Computed values

Ca2MgAl2Si3O12 (P-1), (100) slab, 2 O termination above MgAlO2, from the bulk band edges / HSE06 / electron affinity: 1.67 eV
Cu(O2)F3 (P2/m), (001) slab, O termination above O, from the bulk band edges / HSE06 / electron affinity: 7.39 eV
Ba4P2O (Cmce), (110) slab, Ba termination above Ba and P, from the bulk band edges / HSE06 / electron affinity: 1.01 eV
BiMnS2Cl (Pnma), (001) surface, ending in Mn over S, from the bulk band edges / r²SCAN / electron affinity: 4.26 eV
PdP2 (C2/c), (110) slab, half a layer of Pd termination above P, from the bulk band edges / HSE06 / electron affinity: 4.19 eV
Sr3(BO3)As (P63/mmc), (10-11) surface, ending in half a plane of As over Sr, from the bulk band edges / r²SCAN / electron affinity: 0.74 eV
Sr4Mn3O10 (Cmce), (100) slab, half a layer of O termination above 2 O and Sr4Mn3O4, from the bulk band edges / HSE06 / electron affinity: 3.35 eV
double perovskite La2CoFeO6 (R-3), (10-11) slab, half a layer of LaO termination above O and Fe, from the bulk band edges / r²SCAN+U / electron affinity: 3.02 eV
weberite-type Ag2MgInF7, (011) slab, half a layer of F termination above F, from the bulk band edges / HSE06 / electron affinity: 5.33 eV
Nd2Te3 (Pnma), (100) surface, ending in Te over Nd and Te, from the bulk band edges / r²SCAN+rVV10 (remark: 4f levels left out) / electron affinity: 4.90 eV
BaFeF4 (Cmc2_1), (110) slab, F termination above Ba, from the bulk band edges / HSE06 / electron affinity: -0.04 eV
La2Si2O7 (C2/m), (110) slab, 2 O termination above La, from the bulk band edges / HSE06 / electron affinity: 0.54 eV
Sr5CaSe6 (C2/m), (010) slab, Sr2Se2 termination above SrCaSe2, from the bulk band edges / HSE06 / electron affinity: 1.94 eV
SrTa4O11 (P6_322), (10-10) slab, 2 O termination above 2 O and 2 Ta, from the bulk band edges / HSE06 / electron affinity: 2.74 eV
La2Ti2SiO9 (C2/m), (010) slab, Ti (out of TiO4) termination above 4 O (out of TiO4) and O, from the bulk band edges / HSE06 / electron affinity: 3.42 eV
Rb2KFeF6 (Fm-3m), (110) surface, ending in 2 F over Rb2KFeF2, from the bulk band edges / r²SCAN+U / electron affinity: 3.24 eV